{"formula": "CsCl-type NaF", "xc": "HSE06", "net magnetization [Bohr magnetons per atom]": 0.00}